{"formula": "Lu₆Pd₁₆In₇", "sg": "Fm3̄m, No. 225", "xc": "DFT-r2SCAN", "shear modulus G [GPa]": 36, "modulus of elasticity in tension [GPa]": 98}
{"formula": "Fr₃SbTe₃", "sg": "R3m, No. 160", "xc": "r²SCAN+D4", "shear modulus G [GPa]": 6, "modulus of elasticity in tension [GPa]": 16}